First-principles data

r2SCAN+rVV10 predicts that Li₃USn₂Te₆ (C2/m) has a cell volume per atom of 28.9 Å^3/atom.
r2SCAN+U gives Sr₂La₆Cu₃TiO₁₆ (Cmmm) a ΔHf of -3.03 eV/atom.